| compound | symmetry | system | method | average DOS within approximately ±0.2 eV of the Fermi level [states/eV per atom] |
|---|---|---|---|---|
| NbIrSi | Pnma | (010) surface, 7.6 Å film | PW91 | 0.785 |